Y6C2PS3 in C2/m, (010) surface, 11.3 Å film / HSE12 (remark: doubtful: it includes the strain energy of another functional's geometry) / surface energy: 1.93 J/m²
AgAu$_2$Cd$_3$Y$_3$ in P$\bar{6}$2m, hexagonal / DFT-r2SCAN / density of states within about 0.4 eV of the Fermi level: 0.634 states/eV per atom / shear modulus (Hill average): 25.60 GPa / Young's modulus (Hill average): 69.69 GPa / elastic constant C11: 118.1 GPa / elastic constant C12: 64.59 GPa / elastic constant C13: 76.33 GPa